Calculated properties

r²SCAN run on TaC [Fm-3m], vanadium diffusing interstitially finished: net atomic charge of V from Bader analysis, lowest-energy state = 1.04 e, m_V, lowest-energy state = 0 Bohr magnetons, defect-induced volume change upon relaxation, lowest-energy state = 20.4 Å^3, minimum V-C distance in the ground state = 1.93 Å, minimum V-Ta distance in the ground state = 2.35 Å
r²SCAN run on RhSi [Pnma], V migration by the vacancy mechanism, on Rh's site, paired with a vacancy of Rh, axes b < a < c finished: net atomic charge of V from Bader analysis, lowest-energy state = 1.02 e, m_V, lowest-energy state = 1.82 Bohr magnetons, defect-induced volume change upon relaxation, lowest-energy state = -2.3 Å^3, minimum V-Si distance in the ground state = 2.45 Å, minimum V-Rh distance in the ground state = 2.79 Å